{"formula": "ScNbSi2", "sg": "Pmn21", "xc": "vdW-DF", "remark": "doubtful: it includes the strain energy of another functional's geometry", "energy of formation [eV/atom]": -0.61}